DFT results

Task: estimate the rev-vdW-DF2 result for C11b CuHf2 (under -0.8% of biaxial strain in the (001) plane).
Answer: density of states N(E) averaged over approximately EF ± 0.4 eV 0.563 states/eV per atom